With DFT-HSE06, we obtain for CuGa$_{2}$O$_{4}$ (P4$_{1}$22, tetragonal) a volume of 10.2 Å³ per atom.
With r²SCAN+rVV10, we obtain for GeTa$_{2}$O$_{6}$ (Cc, monoclinic) a computed min. direct gap of 2.74 eV.
With r²SCAN+rVV10, we obtain for the Mg$_{4}$As$_{2}$Te(211) surface (Fd$\bar{3}$m, cubic) a surface energy γ of 0.84 J m⁻².
Calculations on Bi$_{3}$In$_{3}$Se$_{8}$ (R$\bar{3}$m, rhombohedral) with r²SCAN+rVV10 yield a bulk modulus B$_{0}$ of 52 GPa.